DFT results

With MACE-MPA-0 (machine-learned potential), we obtain for a neutral Sn-on-Pb antisite in PbSnO3 [R3c] (30-atom cell, from the pure elements) a defect formation enthalpy ΔH<sub>f</sub> of 0.15 eV. With DFT-LDA, we obtain for a neutral N vacancy (site 1 of 2) in Ga2NP [P3m1] (32-atom cell, from the pure elements) (remark: doubtful: it includes the strain energy of another functional's geometry) a defect formation enthalpy ΔH<sub>f</sub> of 2.71 eV. With r2SCAN meta-GGA, we obtain for a neutral C vacancy in Hf4CN3 [Pm-3m] (32-atom cell, from the pure elements) a defect formation enthalpy ΔH<sub>f</sub> of 2.18 eV. Calculations on a neutral Te vacancy (site 4 of 4) in BiSb3Se2Te4 [Cm] (30-atom cell, from the pure elements) with PBE+D3(BJ) yield a defect formation enthalpy ΔH<sub>f</sub> of 1.70 eV. With SevenNet-0 (machine-learned potential), we obtain for a neutral F interstitial (F<sub>i</sub>) in rhombohedral GaIn<sub>3</sub>O<sub>6</sub> [R3] (40-atom supercell, referenced to the pure elements) a defect formation enthalpy ΔH<sub>f</sub> of -0.12 eV. With DFT (PBE), we obtain for a neutral Tl-on-Pt antisite (TlPt) in tetragonal PtTl<sub>2</sub> [I4/mcm] (supercell size: 24 atoms, chemical potential limit: Tl-rich) a defect formation enthalpy ΔH<sub>f</sub> of 1.06 eV. With rev-vdW-DF2, we obtain for a neutral vacancy on the Ta sublattice (VTa) (site 2 of 2) in orthorhombic MoS<sub>8</sub>Ta<sub>2</sub>Ti [Pmm2] (24-atom supercell, referenced to the pure elements) a defect formation enthalpy ΔH<sub>f</sub> of 5.43 eV. Calculations on a neutral vacancy on the Cd sublattice (VCd) in wurtzite CdO (supercell size: 36 atoms, chemical potential limit: Cd-rich) with PET-OMat-S (machine-learned potential) yield a defect formation enthalpy ΔH<sub>f</sub> of 4.88 eV. With DFT (PBEsol), we obtain for a neutral vacancy on the In sublattice (VIn) (site 3 of 4) in trigonal AlIn<sub>2</sub>N<sub>3</sub> [P3m1] (36-atom supercell, referenced to the pure elements) a defect formation enthalpy ΔH<sub>f</sub> of 6.48 eV. Calculations on a neutral vacancy on the Cd sublattice (VCd) in orthorhombic Cd<sub>2</sub>SeTe [C222] (32-atom supercell under -3.6% (110) biaxial strain ({100} of the parent cubic lattice), pure-element chemical potentials) with PET-MAD-S 1.6 (machine-learned potential) yield a defect formation enthalpy ΔH<sub>f</sub> of 2.45 eV. Calculations on a neutral Ge vacancy (site 2 of 6) in SnGe6Si [P3m1] (32-atom cell, from the pure elements) with PET-MAD-S 1.6 (machine-learned potential) yield a defect formation enthalpy ΔH<sub>f</sub> of 2.66 eV. With r2SCAN meta-GGA, we obtain for a neutral vacancy on the Al sublattice (VAl) in trigonal AlBN<sub>2</sub> [P3m1] (referenced to the elemental phases, 36 atoms per supercell, biaxial ε<sub>∥</sub> = -1% in (0001)) (remark: doubtful: it includes the strain energy of another functional's geometry) a defect formation enthalpy ΔH<sub>f</sub> of 7.64 eV.